DFT results

At the HSE06 ΔSCF on r2SCAN+rVV10 geometries level, a Sn atom (in a molecule with no bond to the surface; bonded to 4 N) of intact adsorbed Sn(NMe2)4 on α-cristobalite SiO2(101) surface with 4.9 single silanol groups per nm² (at a coverage of 0.61/nm²) (remark: not checked against measurements) shows a core-level Sn 3d5/2 binding-energy shift (relative to Sn bonded to 4 N in gaseous Sn(NMe2)4) of 1.28 eV.